Simulation summary

We ran r²SCAN+rVV10, for its lowest face on rhombohedral Zr<sub>2</sub>Sc<sub>2</sub>KC<sub>3</sub>Cl<sub>2</sub> (R-3m, #166) and found that its WF is 2.84 eV.